Computed values

crystal  space group  system  functional  ¹⁴N nuclear quadrupole coupling constant [MHz]  net unpaired spin inside the atomic Voronoi polyhedron [electrons]
BN  F-43m  Mg on B's site next to Mg on B's site, charge -1, spin 1/2, about C2v symmetry, nucleus: N with 4 B at 1.54 to 1.58 Å, 2.37 Å from the atom with the most spin, mean of 4 alike  r2SCAN on HSE06 geometries  0.42  0.035
GaN  -  complex of Li substituting for Ga and Li in an interstitial position, charge 0, spin 1/2, about Cs symmetry, nucleus: N with 4 Ga at 1.93 to 1.95 Å, 2.98 Å from the atom with the most spin, mean of 2 alike  r2SCAN on HSE06 geometries  0.37  0.059
wurtzite AlN  P63mc  Be on Al's site next to a vacancy of N, charge +1, spin 1/2, about Cs symmetry, nucleus: N with 4 Al at 1.83 to 1.93 Å, 3.13 Å from the atom with the most spin, mean of 2 alike  r2SCAN on HSE06 geometries  0.43  0.029